DFT results

Cu$_{2}$TlAlTe$_{4}$ (space group #121) / r2SCAN / formation energy: -0.30 eV/atom
Y$_{3}$InN (space group #221), (001)-plane biaxial strain: +2.25% / PET-OMat-S (machine-learned potential) / volume: 23.2 Å³/atom
Cu$_{2}$CdTiS$_{4}$ (space group #121) / PBEsol+DMFT / largest lasting moment of a d shell in the paramagnet: 0.000 μB / largest instantaneous moment of a d shell: 1.476 μB
CoAl$_{3}$ (space group #63) / HSE06 / density of states within about 0.2 eV of the Fermi level: 0.317 states/eV per atom
Mg$_{3}$Te$_{2}$Se (space group #71) / r2SCAN+D3(BJ) / calculated band gap: 1.07 eV
FrKF2 (space group R-3m) / r2SCAN (remark: doubtful) / hole mass (harmonic mean over directions): 3.348 m_e
In$_{5}$AlAs$_{2}$Sb$_{4}$ (space group #156), (0001)-plane biaxial strain: +1% / PBEsol / volume: 31.9 Å³/atom
InGa$_{4}$P$_{5}$ (space group #160) / r2SCAN / volume: 21.3 Å³/atom